* CrF₃ bulk phase (R-3c), etch reaction CrF3(s) + 2 HNMe2(g) → CrF(NMe2)2(g) + 2 HF(g): ωB97M-V//r2SCAN+rVV10 (remark: only r2SCAN+rVV10 has a lab check's verdict) overall ΔE per removed atom 4.79 eV
* amorphous HfOF₂ model, reaction Hf* + 4 F* + 2 Hacac(g) → Hf vacancy + HfF2(acac)2(g) + 2 HF(g) at a top Hf atom (originally bonded to 6 F), 1.39 nm² cell: r2SCAN+rVV10 (remark: this method missed its lab check on which materials etch; one site of one small amorphous model) overall ΔE per removed atom 2.37 eV
* CuCl₂ bulk phase (C2/m), etch reaction CuCl2(s) + 2 SMe2(g) → CuCl2(SMe2)2(g): r2SCAN+rVV10 overall ΔE per removed atom -0.25 eV
* MgF₂ bulk phase (P42/mnm), etch reaction MgF2(s) + 2 CH3SH(g) → Mg(SCH3)2(g) + 2 HF(g): RPBE//r2SCAN+rVV10 (remark: only r2SCAN+rVV10 has a lab check's verdict) overall ΔE per removed atom 4.40 eV
* SrF₂(111), reaction Sr* + 2 F* + NH3(g) → Sr vacancy + SrF(NH2)(g) + HF(g) at a top Sr atom (originally bonded to 7 F), 1.29 nm² cell: HSE06-D3(BJ)//r2SCAN+rVV10 (remark: r2SCAN+rVV10 missed its lab check on which materials etch) overall ΔE per removed atom 8.27 eV
* bulk MnCl2 (R-3m), etch reaction MnCl2(s) + HCOOH(g) → MnCl(HCOO)(g) + HCl(g): RPBE//r2SCAN+rVV10 (remark: only r2SCAN+rVV10 has a lab check's verdict) overall ΔE per removed atom 1.20 eV
* NiCl₂(101̄4) surface with one added formula unit of NiCl₂, reaction Ni* + 2 Cl* + H2(g) → NiHCl(g) + HCl(g) at the added Ni atom (originally bonded to 4 Cl), 1.44 nm² cell: ωB97M-V//r2SCAN+rVV10 (remark: r2SCAN+rVV10 missed its lab check on which materials etch) overall ΔE per removed atom 2.89 eV
* MgO bulk phase (Fm-3m), etch reaction MgO(s) + 2 HCl(g) + 2 NMe3(g) → MgCl2(NMe3)2(g) + H2O(g): ωB97M-V//r2SCAN+rVV10 (remark: only r2SCAN+rVV10 has a lab check's verdict) overall ΔE per removed atom -1.20 eV